Computed values

Crystal, Symmetry, Case, Functional, Remark, Result
"amorphous mixed oxide of indium, gallium and zinc in the atomic proportions 1:3:6", -, "O atom (bonded to 1 In and 2 Ga; 3.78 Å from the defect) at interstitial H (charge +1; as a hydroxyl; nearest metals Zn at 2.4 Å, Zn at 2.5 Å, Zn at 2.5 Å, Zn at 2.6 Å and Ga at 2.8 Å)", LAK on r2SCAN geometries, such values missed their lab check; a learned potential made the glass, C_Q(¹⁷O) 4.95 MHz
gas-phase ion-pair formation e⁻ + SiMe3(dmp) → SiMe3⁻ + dmp⁺ (rearranged) + e⁻, -, dmp: 3-dimethylaminopropyl, B2GP-PLYP-D3(BJ)//ωB97X-D3(BJ), not checked against measurements, thermodynamic threshold energy at 0 K 7.88 eV
gaseous InH3(NCMe), -, name: (acetonitrile)trihydridoindium, CCSD(T)//ωB97X-D3(BJ), not checked against measurements, "vertical ionization energy 9.43 eV; IP_ad (cation is a complex of weakly interacting fragments) 8.44 eV; EA (adiabatic, anion made up of loosely associated fragments) 0.46 eV; VDE (fragmented anion, loosely held together) 1.60 eV"
reaction Rh(EtCp)(cod)(g) + 15/2 N2H4(g) → Rh(s) + 15 HCN(g) + 18 H2(g), -, "cod: 1,5-cyclooctadiene", CCSD(T) with measured sublimation enthalpies, -, ΔrH(298 K) 11.38 eV
formation of the I⁺ fragment ion from gaseous GeFI3⁺ by neutral loss of GeFI2, -, -, ωB97M-V//ωB97X-D3(BJ), not checked against measurements, dissociation energy at 0 K 3.10 eV
amorphous gallium-zinc oxide (1:2 Ga:Zn), -, "Ga atom (neighbours O at 1.81, 1.84, 1.86 and 1.88 Å; nearest metal Zn at 2.79 Å; 2.88 Å from the defect) at an O vacancy (charge +2; the missing O was bonded to 2 Ga and 2 Zn; nearest metals Zn at 1.6 Å, Zn at 2.1 Å, Ga at 2.4 Å, Ga at 2.9 Å and Zn at 3.1 Å)", HSE06 ΔSCF on r2SCAN geometries, "not checked against measurements; a learned potential made the glass; includes a lasting rearrangement of the glass; without the cell's charged background, about 0.2 eV higher per unit of positive charge", "EB(Ga 2p) − ⟨EB(Ga 2p, defect-free film)⟩ 0.16 eV"
Pt5TlAs (platinum thallium arsenide), P4/mmm, r2SCAN-optimized geometry, r2SCAN, -, "resistivity–mean free path product for transport along a, constant-λ approximation 42.8 ×10⁻¹⁶ Ω m²; product of bulk resistivity and electron mean free path for current along c, with constant mean free path 29.6 ×10⁻¹⁶ Ω m²; product of bulk resistivity and electron mean free path ρ0λ (constant λ, conductivity averaged over directions) 37.3 ×10⁻¹⁶ Ω m²"
gas-phase dissociative electron attachment e⁻ + BBr3(PMe3) → BBr3⁻ + PMe3, -, -, B2GP-PLYP-D3(BJ)//ωB97X-D3(BJ), not checked against measurements, thermodynamic threshold energy at 0 K 0.77 eV